Q: What does ωB97X-D3(BJ) give for the gas-phase adduct of TiH2F2 with H2 preceding protonolysis to TiH3F and HF (total electron spin 0)?
A: The Ti-F internuclear distance for the bond broken in going from reactants to products is 1.75 Å, the Mayer bond order of the reaction's scissile Ti–F bond is 0.97, the internuclear distance R(H-H) of the bond that undergoes scission is 0.76 Å, the Mayer index for the H–H bond that undergoes scission is 0.94, the r(Ti–H) for the bond made in the reaction is 2.82 Å and the Mayer bond index of the Ti-H bond that the reaction creates is 0.06.